First-principles data

LaY5Bi6 in C2/m, -1.6% uniaxial strain along [100] | PBEsol | near-Fermi-level density of states (DOS, window half-width ≈ 0.4 eV) 0.181 states/eV per atom | E$_{strain}$ 1.466 meV/atom | uniaxial tensile stress (negative in compression) -0.939 GPa
Sr$_3$MnN$_3$ in P6$_3$/m, #176, NSP calculation | vdW-DF-cx | near-Fermi-level density of states (DOS, window half-width ≈ 0.4 eV) 0.687 states/eV per atom
HfZr$_5$N$_6$ in P$\bar{6}$2m, #189 | r2SCAN+D3(BJ) | near-Fermi-level density of states (DOS, window half-width ≈ 0.4 eV) 0.550 states/eV per atom
Au$_{12}$In$_3$Sn in P4/mmm, #123 | HSE06 | near-Fermi-level density of states (DOS, window half-width ≈ 0.4 eV) 0.275 states/eV per atom
Al$_3$VC$_2$P$_2$ in P$\bar{3}$m1, #164, with the lattice vectors of Ti$_3$VC$_2$P$_2$ | HSEsol | near-Fermi-level density of states (DOS, window half-width ≈ 0.4 eV) 0.263 states/eV per atom
Fe4Co6NiPd5 in P-1 | HSE06 | near-Fermi-level density of states (DOS, window half-width ≈ 0.4 eV) 0.318 states/eV per atom | DOS spin polarization near E$_F$ -27.68 % | maximum local spin moment 3.247 Bohr magnetons
MgIr$_2$S$_6$ in Cmmm, #65 | r2SCAN | near-Fermi-level density of states (DOS, window half-width ≈ 0.4 eV) 0.734 states/eV per atom
MnFeCo3Ni3 in Cccm | BEEF-vdW | near-Fermi-level density of states (DOS, window half-width ≈ 0.4 eV) 1.094 states/eV per atom | DOS spin polarization near E$_F$ -36.69 % | maximum local spin moment 3.148 Bohr magnetons